First-principles data

With binary-encounter-Bethe (BEB) theory on G0W0 levels//ωB97X-D3(BJ), we obtain for gaseous SiF4 (name: silicon tetrafluoride) (remark: not checked against measurements) a total ionization cross section at an incident electron energy of 20 eV of 0.475 Å², a total ionization cross section at an incident electron energy of 30 eV of 2.48 Å², a total ionization cross section at an incident electron energy of 50 eV of 4.82 Å², a total ionization cross section at an incident electron energy of 70 eV of 5.88 Å², a total ionization cross section at an incident electron energy of 100 eV of 6.43 Å² and a total ionization cross section at an incident electron energy of 200 eV of 6.03 Å².
Calculations on gaseous MoF6 (name: molybdenum hexafluoride) with binary-encounter-Bethe (BEB) theory on G0W0 levels//ωB97X-D3(BJ) (remark: not checked against measurements) yield a total ionization cross section at an incident electron energy of 20 eV of 1.15 Å², a total ionization cross section at an incident electron energy of 30 eV of 4.44 Å², a total ionization cross section at an incident electron energy of 50 eV of 8.10 Å², a total ionization cross section at an incident electron energy of 70 eV of 9.78 Å², a total ionization cross section at an incident electron energy of 100 eV of 10.7 Å² and a total ionization cross section at an incident electron energy of 200 eV of 10.0 Å².